Calculated properties

WMoO$_6$ (P2$_1$/m), +1.5% biaxial strain in the (001) plane, other dimensions held by rev-vdW-DF2 => mean nearest-neighbour (NN) spacing 1.791 Å, shortest center-to-vertex distance in the O coordination polyhedron 1.684 Å, maximum first-shell bond length around oxygen 2.096 Å
SnGe$_2$S$_3$ (C2/m) by DFT (PBE) => mass density 4.549 g cm⁻³, mean nearest-neighbour (NN) spacing 2.681 Å, unit cell dimension a 20.50 Å, b-axis length 3.940 Å, unit cell dimension c 6.910 Å, β angle of the conventional unit cell 109.5 °